Calculated properties

We ran r²SCAN+rVV10 on SiH3(NMe2) adsorbed on fluorinated bixbyite In2O3(111), with 3.4 bridging F per nm² (0.56 intact molecules per nm²) (remark: at best metastable, as a reacted form is lower in r2SCAN+rVV10; a bond of the surface opens) and found that its min. d(N–In), adsorbate N to surface In is 2.44 Å, its largest adsorption-induced change in Si-N bond length is 0.072 Å, its largest adsorption-induced change in C-N bond length is 0.041 Å and its largest adsorption-induced change in Si-H bond length is -0.012 Å.